DFT results

## SrIr2In2 [I4/mmm]
DFT-PBEsol results
C33: 176.4 GPa
C44: 33.80 GPa
Hill-averaged Poisson ratio: 0.367
aggregate compressional wave velocity VP: 3.784 km/s
speed of sound (shear waves, polycrystal): 1.736 km/s
ΘD (elastic): 207.8 K

## Pt3SeTe5 [P31m, No. 157], neutral vacancy on the tellurium sublattice (site 2 of 2), 27-site supercell
DFT-r2SCAN results
density of states within about 0.4 eV of the Fermi energy: 0.368 states/eV per atom